DFT results

cubic AuCs4I3 (110) surface (space group Im-3m, No. 229), against: Si by band alignment in G0W0 (on r²SCAN's bands) => quasiparticle ionisation energy (IE) from G_0W_0 6.16 eV, G0W0 electron affinity 1.07 eV, CBO vs Si (G0W0, most stable face) 3.55 eV, G0W0 hole injection barrier from silicon at the most stable surface 0.23 eV, lower of the G0W0 electron and hole injection barriers from silicon 0.23 eV